Simulation summary

amorphous InGaZnO4, Ga atom (bonded to 4 O at 1.81 to 1.91 Å), defect-free, quenched sample 4 by r²SCAN with semicore states (remark: such values missed their lab check; a learned potential made the glass) => quadrupole interaction constant C_Q of the ⁷¹Ga nucleus -13.4 MHz